{"compound": "Ca2Zr3O8", "space_group": "C2/m", "system": "N substituting for O (N_O), lattice site 4i, frac. coords [0.1, 0, 0.41]", "method": "r²SCAN with HSE06 band edges", "unpaired electrons (charge +3)": 0.00, "unpaired electrons (charge +2)": 1, "unpaired electrons (charge +1)": 2, "unpaired electrons (charge 0)": 1, "unpaired electrons (charge -1)": 0.00}
{"compound": "Ga7BN8", "space_group": "Cm", "system": "Cr substituting for Ga (Cr_Ga), Wyckoff position 4b at (0.34, 0.24, 0.17)", "method": "r²SCAN with HSE06 band edges", "unpaired electrons (charge +3)": 0.00, "unpaired electrons (charge +2)": 1, "unpaired electrons (charge +1)": 2, "unpaired electrons (charge 0)": 3, "unpaired electrons (charge -1)": 4}
{"compound": "MgHg2S3", "space_group": "Cmc21", "system": "interstitial S (S_i)", "method": "r²SCAN+rVV10 with HSE06 band edges", "remark": "further charges may be stable", "unpaired electrons (charge +4)": 0.00, "unpaired electrons (charge +3)": 1, "unpaired electrons (charge +2)": 0.00, "unpaired electrons (charge 0)": 0.00}
{"compound": "K2LiInAs2", "space_group": "Cmce", "system": "In vacancy", "method": "r²SCAN+rVV10 with HSE06 band edges", "unpaired electrons (charge +2)": 1, "unpaired electrons (charge +1)": 0.00, "unpaired electrons (charge -1)": 0.00, "unpaired electrons (charge -2)": 1, "unpaired electrons (charge -3)": 0.00}
{"compound": "Bi2WO6", "space_group": "Pca21", "system": "H at an interstitial site (H_i)", "method": "r²SCAN with HSE06 band edges", "unpaired electrons (charge +1)": 0.00, "unpaired electrons (charge 0)": 1, "unpaired electrons (charge -1)": 0.00}
{"compound": "GeSe2", "space_group": "Fdd2", "system": "vanadium substituting for Ge, Wyckoff position 16b at (0.12, 0.14, -0.02)", "method": "r²SCAN+rVV10 with HSE06 band edges", "unpaired electrons (charge +1)": 0.00, "unpaired electrons (charge 0)": 1, "unpaired electrons (charge -1)": 2}
{"compound": "BaNb2O6", "space_group": "Pbam", "system": "Nb vacancy", "method": "r²SCAN with HSE06 band edges", "unpaired electrons (charge +3)": 2, "unpaired electrons (charge +2)": 1, "unpaired electrons (charge +1)": 0.00, "unpaired electrons (charge 0)": 1, "unpaired electrons (charge -5)": 0.00}
{"compound": "BN", "space_group": "F-43m", "system": "Ge substituting for B (Ge_B)", "method": "r²SCAN with HSE06 band edges", "remark": "further charges may be stable", "unpaired electrons (charge +1)": 0.00, "unpaired electrons (charge 0)": 1}